DFT results

compound	symmetry	method	result
C12H16N4NiO4S	#15	r²SCAN+rVV10	calculated energy gap 2.91 eV
Pd8Sb	I4/mmm	r²SCAN	CIELAB lightness 85; CIE 1976 a* coordinate 0.00; b* coordinate in CIELAB colour space 5; CIELAB chroma C* 5
Ca3Ag8Al	R3m	r²SCAN	average QTAIM charge of Ca 1.37 e; average QTAIM charge of Ag -0.51 e; average QTAIM charge of Al -0.02 e
Ba3Ti3O6(BO3)2	#189	r²SCAN	effective mass of holes in the a–b plane 12 m₀; hole effective mass along the c axis 2.6 m₀
C9H11FN6O2	#2	r²SCAN+rVV10 shifted to the HSE06 gap	lowest photon energy with direct absorption coefficient α_dir ≥ 1 μm⁻¹ 4.26 eV; calculated absorption edge offset above Eg 0.03 eV; lowest photon energy with direct absorption coefficient α_dir ≥ 10 μm⁻¹ 4.40 eV; coefficient of direct absorption for 589 nm light 0.00 per μm; η_max of an ideal 0.5 μm thick solar cell (direct transitions only) 0.0 %
Y2Rh3Zn	#166	r²SCAN	ħω_p (intraband, unscreened) 4.12 eV; smallest principal value of unscreened ħω_p 3.86 eV; ħω of the lowest plasmon 10.70 eV; percentage of solar radiation absorbed by an opaque slab 39 %; T_vis of a 10 nm film 18 %; width of the energy range where the principal components of Re ε differ in sign 0.00 eV
AgScTe2	P-421m	r²SCAN+rVV10	silver 4d occupation number per atom 9.9; barycentre of the filled part of the Ag 4d band referenced to the valence band edge Ev -4.54 eV; scandium 3d occupation number per atom 1.7; barycentre of the filled part of the Sc 3d band referenced to the valence band edge Ev -2.74 eV; tellurium 5s occupation number per atom 1.8; barycentre of the filled part of the Te 5s band referenced to the valence band edge Ev -11.50 eV
Sr4RuO6	#167	r²SCAN	largest sphere-integrated spin magnetisation 1.17 μ_B; average spin splitting in the highest 1 eV of occupied states 0.000 eV; mean spin-splitting energy over the first 1 eV of the unoccupied bands 0.002 eV; energy of the most stable non-altermagnetic spin configuration with respect to the most stable altermagnetic one 1.8 meV per magnetic atom
Ta3W3Mo2	Immm	r²SCAN	heat of formation -0.12 eV atom⁻¹
C15H13BrCl2N2O3	#2	r²SCAN+rVV10	Vzz at the Br nucleus 76.9 ×10²¹ V/m²; quadrupole asymmetry parameter for bromine 0.06; absolute value of the nuclear quadrupole coupling constant of bromine 574 MHz; max. NQR freq. (Br) 287 MHz
Fe3TiSn2(PO4)6	R3	r²SCAN+U	average Bader volume per Fe atom 7.6 Å³; average Bader volume per Ti atom 6.6 Å³; average Bader volume per Sn atom 20.1 Å³; average Bader volume per P atom 2.8 Å³; average Bader volume per O atom 15.5 Å³
Ni2MnTe3	#12	r²SCAN	magnetic polarization J 0.23 T; degree of spin polarisation at the Fermi energy 7 %